With rev-vdW-DF2, we obtain for an ordered monolayer of the alkyne C10H18 (R-C≡CH → RCC* + ½ H2, R = octyl) on bare (110) surface of RuAl (grafting density 3.19 molecules/nm², 2 per simulation cell) (remark: this kind of calculation missed its lab check; r2SCAN+rVV10's magnetism here may be an artefact; such changes were mostly too negative) a work function change upon coating of -1.06 eV. With optB88-vdW on rev-vdW-DF2 geometries, we obtain for an ordered monolayer of the thiol C11H24OS (R-SH → RS* + H*, R = 11-hydroxyundecyl, H* on a surface anion) on clean wurtzite ZnO(101̄0) (grafting density 3.98 molecules/nm², 2 per simulation cell) (remark: this kind of calculation missed its lab check; such changes were mostly too negative) a ΔWF upon coating (vacuum-level offset, band bending not included) of -0.94 eV. With optB88-vdW on rev-vdW-DF2 geometries, we obtain for an ordered monolayer of the phosphonic acid C8H19O3P (R-PO(OH)2 → RPO3H* + H*, R = octyl, H* on a surface anion) on bare tetragonal SrTiO3(001), TiO2-ended (3.3 molecules per nm², 1 per cell) (remark: this kind of calculation missed its lab check; such changes were mostly too negative) a ΔWF upon coating (vacuum-level offset, band bending not included) of -0.91 eV. With rev-vdW-DF2, we obtain for an ordered monolayer of the carboxylic acid C9H18O2 (R-COOH → RCOO* + ½ H2, R = octyl) on bare CoSi2(111), ending in a Si-Co-Si trilayer (grafting density 4.1 molecules/nm², 2 per simulation cell) (remark: this kind of calculation missed its lab check; such changes were mostly too negative) a work function change upon coating of -2.60 eV. With r²SCAN+rVV10 on rev-vdW-DF2 geometries, we obtain for an ordered monolayer of the phosphonic acid C7H9O3P (R-PO(OH)2 → RPO3H* + ½ H2, R = benzyl) on unmodified aluminum (111) (grafting density 3.63 molecules/nm², 1 per simulation cell) (remark: this kind of calculation missed its lab check; such changes were mostly too negative; a thicker slab binds a little more weakly) a work function change upon coating of -1.58 eV. Calculations on an ordered monolayer of the phosphonic acid C11H23O3P (R-PO(OH)2 → RPO3H* + ½ H2, R = undec-10-enyl) on bare Au(111) (3.43 molecules per nm², 1 per cell) with optB88-vdW on rev-vdW-DF2 geometries (remark: this kind of calculation missed its lab check; such changes were mostly too negative; noisy by about 0.05 eV; without the herringbone reconstruction) yield a work function change upon coating of -0.62 eV. Calculations on an ordered monolayer of the alkene C13H24 (Si-H* + R-CH=CH2 → Si-CH2CH2R*, R = undec-10-enyl) on Si(111), with one H on each top Si atom (3.91 molecules per nm², 2 per cell) with rev-vdW-DF2 (remark: this kind of calculation missed its lab check; such changes were mostly too negative) yield a ΔWF upon coating (vacuum-level offset, band bending not included) of -0.50 eV. With rev-vdW-DF2, we obtain for an ordered monolayer of the alcohol C12H26O (R-OH → RO* + H*, R = dodecyl, H* on a surface anion) on bare (101̄0) surface of AlN (grafting density 2.59 molecules/nm², 2 per simulation cell) (remark: this kind of calculation missed its lab check; such changes were mostly too negative) a ΔWF upon coating (vacuum-level offset, band bending not included) of -0.27 eV. Calculations on an ordered monolayer of the phosphonic acid C18H39O3P (R-PO(OH)2 → RPO3H* + ½ H2, R = octadecyl) on unmodified platinum (111) (grafting density 5 molecules/nm², 1 per simulation cell) with r²SCAN+rVV10 on rev-vdW-DF2 geometries (remark: this kind of calculation missed its lab check; such changes were mostly too negative; includes a rearrangement of the surface) yield a work function change upon coating of -2.29 eV. Calculations on an ordered monolayer of the carboxylic acid C5H10O2 (R-COOH → RCOO* + H*, R = butyl, H* on a surface anion) on bare monoclinic ZrO2(001) (3.73 molecules per nm², 1 per cell) with BEEF-vdW on rev-vdW-DF2 geometries (remark: this kind of calculation missed its lab check; such changes were mostly too negative; the surface may rebuild to a lower form; includes a rearrangement of the surface) yield a ΔWF upon coating (vacuum-level offset, band bending not included) of -1.45 eV. With BEEF-vdW on rev-vdW-DF2 geometries, we obtain for an ordered monolayer of the phosphonic acid C6H6F9O3P (R-PO(OH)2 → RPO3H* + ½ H2, R = 1H,1H,2H,2H-perfluorohexyl) on bare (100) surface of TiN (grafting density 2.8 molecules/nm², 1 per simulation cell) (remark: this kind of calculation missed its lab check; such changes were mostly too negative) a work function change upon coating of 0.65 eV. With BEEF-vdW on rev-vdW-DF2 geometries, we obtain for an ordered monolayer of the thiol C11H24OS (R-SH → RS* + ½ H2, R = 11-hydroxyundecyl) on unmodified iridium (111) (grafting density 3.93 molecules/nm², 1 per simulation cell) (remark: this kind of calculation missed its lab check; such changes were mostly too negative) a work function change upon coating of -2.05 eV. Calculations on an ordered monolayer of the sulfonic acid C6H6O3S (R-SO3H → RSO3* + H*, R = phenyl, H* on a surface anion) on bare (100) surface of MgO (grafting density 4.55 molecules/nm², 2 per simulation cell) with r²SCAN+rVV10 on rev-vdW-DF2 geometries (remark: this kind of calculation missed its lab check; such changes were mostly too negative) yield a ΔWF upon coating (vacuum-level offset, band bending not included) of 0.22 eV. With BEEF-vdW on rev-vdW-DF2 geometries, we obtain for an ordered monolayer of the aminosilane C15H36N2Si (O-H* + R-SiMe2(NMe2) → O-SiMe2R* + HNMe2, R = 11-aminoundecyl) on hydroxylated α-Al₂O₃(0001) (15.3 bridging OH/nm²) (grafting density 3.41 molecules/nm², 2 per simulation cell) (remark: this kind of calculation missed its lab check; such changes were mostly too negative) a ΔWF upon coating (vacuum-level offset, band bending not included) of 0.65 eV. Calculations on an ordered monolayer of the phosphonic acid C6H7O3P (R-PO(OH)2 → RPO3H* + ½ H2, R = phenyl) on bare Ta(110) (4.35 molecules per nm², 2 per cell) with rev-vdW-DF2 (remark: this kind of calculation missed its lab check; such changes were mostly too negative; a ring has leant over, and binds through its carbons; a proton has passed between the heads, so the equation gives their average form) yield a work function change upon coating of -1.20 eV. Calculations on an ordered monolayer of the sulfonic acid C18H38O3S (R-SO3H → RSO3* + H*, R = octadecyl, H* on a surface anion) on uncovered (110) surface of TiO₂ with the rutile structure (grafting density 2.61 molecules/nm², 1 per simulation cell) with r²SCAN+rVV10 on rev-vdW-DF2 geometries (remark: this kind of calculation missed its lab check; sensitive to the slab's thickness; such changes were mostly too negative) yield a ΔWF upon coating (vacuum-level offset, band bending not included) of -1.06 eV. Calculations on an ordered monolayer of the alcohol C12H26O (R-OH → RO* + ½ H2, R = dodecyl) on bare (110) surface of NiAl (grafting density 4.33 molecules/nm², 1 per simulation cell) with optB88-vdW on rev-vdW-DF2 geometries (remark: this kind of calculation missed its lab check; such changes were mostly too negative; noisy by about 0.05 eV) yield a work function change upon coating of -1.89 eV. Calculations on an ordered monolayer of the phosphonic acid C11H25O4P (R-PO(OH)2 → RPO3H* + H*, R = 11-hydroxyundecyl, H* on a surface anion) on uncovered (110) surface of SnO₂ with the rutile structure (grafting density 3.11 molecules/nm², 2 per simulation cell) with BEEF-vdW on rev-vdW-DF2 geometries (remark: this kind of calculation missed its lab check; sensitive to the slab's thickness; such changes were mostly too negative; a proton has passed between the heads, so the equation gives their average form) yield a ΔWF upon coating (vacuum-level offset, band bending not included) of -1.31 eV. Calculations on an ordered monolayer of the thiol C18H38S (R-SH → RS* + H*, R = octadecyl, H* on a surface anion) on unpassivated (0001) face of hexagonal La₂O₃ (grafting density 4.99 molecules/nm², 2 per simulation cell) with r²SCAN+rVV10 on rev-vdW-DF2 geometries (remark: this kind of calculation missed its lab check; such changes were mostly too negative; includes a rearrangement of the surface) yield a ΔWF upon coating (vacuum-level offset, band bending not included) of 0.02 eV. With BEEF-vdW on rev-vdW-DF2 geometries, we obtain for an ordered monolayer of the thiol C6H5F9S (R-SH → RS* + ½ H2, R = 1H,1H,2H,2H-perfluorohexyl) on unmodified copper (100) (grafting density 3.16 molecules/nm², 1 per simulation cell) (remark: this kind of calculation missed its lab check; without the metal adatoms that real thiolates bind; such changes were mostly too negative) a work function change upon coating of 0.27 eV. Calculations on an ordered monolayer of the thiol C12H26S (R-SH → RS* + ½ H2, R = dodecyl) on uncoated θ-TaN(0001) whose outermost layer is Ta (grafting density 5.38 molecules/nm², 2 per simulation cell) with r²SCAN+rVV10 on rev-vdW-DF2 geometries (remark: this kind of calculation missed its lab check; such changes were mostly too negative) yield a work function change upon coating of -2.67 eV. Calculations on an ordered monolayer of the amine C12H27N (R-NH2 → RNH2*, R = dodecyl) on unmodified palladium (111) (grafting density 5.09 molecules/nm², 1 per simulation cell) with r²SCAN+rVV10 on rev-vdW-DF2 geometries (remark: this kind of calculation missed its lab check; r2SCAN+rVV10's magnetism here may be an artefact; such changes were mostly too negative) yield a work function change upon coating of -3.24 eV. Calculations on an ordered monolayer of C6H6O (R-OH → RO* + ½ H2, R = phenyl) on unmodified tungsten (110) (grafting density 3.54 molecules/nm², 1 per simulation cell) with BEEF-vdW on rev-vdW-DF2 geometries (remark: this kind of calculation missed its lab check; such changes were mostly too negative) yield a work function change upon coating of -1.00 eV. With r²SCAN+rVV10 on rev-vdW-DF2 geometries, we obtain for an ordered monolayer of the carboxylic acid C9H18O2 (R-COOH → RCOO* + ½ H2, R = octyl) on unmodified ruthenium (101̄0) (grafting density 3.49 molecules/nm², 2 per simulation cell) (remark: this kind of calculation missed its lab check; such changes were mostly too negative) a work function change upon coating of -1.20 eV. Calculations on an ordered monolayer of the silanetriol C11H24O3Si (O-H* + R-Si(OH)3 → O-Si(OH)2R* + H2O, R = undec-10-enyl) on β-Si₃N₄(0001) surface bearing 6.0 OH and 6.0 NH per square nanometer (grafting density 4 molecules/nm², 2 per simulation cell) with optB88-vdW on rev-vdW-DF2 geometries (remark: this kind of calculation missed its lab check; such changes were mostly too negative; the silanes aren't cross-linked) yield a ΔWF upon coating (vacuum-level offset, band bending not included) of -1.24 eV. Calculations on an ordered monolayer of the phosphonic acid C11H25O3P (R-PO(OH)2 → RPO3H* + ½ H2, R = undecyl) on unmodified rhodium (111) (grafting density 3.22 molecules/nm², 1 per simulation cell) with r²SCAN+rVV10 on rev-vdW-DF2 geometries (remark: this kind of calculation missed its lab check; such changes were mostly too negative) yield a work function change upon coating of -1.25 eV. With optB88-vdW on rev-vdW-DF2 geometries, we obtain for an ordered monolayer of C6H6O (R-OH → RO* + H*, R = phenyl, H* on a surface anion) on bare Ga₂O₃(010) in its β phase (grafting density 2.91 molecules/nm², 2 per simulation cell) (remark: this kind of calculation missed its lab check; such changes were mostly too negative) a ΔWF upon coating (vacuum-level offset, band bending not included) of -1.01 eV. With rev-vdW-DF2, we obtain for an ordered monolayer of the carboxylic acid C11H5F17O2 (R-COOH → RCOO* + ½ H2, R = 1H,1H,2H,2H-perfluorodecyl) on bare WC(0001), ending in W (grafting density 2.28 molecules/nm², 1 per simulation cell) (remark: this kind of calculation missed its lab check; such changes were mostly too negative; a carboxylate has bent over, and binds through its carbon too) a work function change upon coating of -0.30 eV.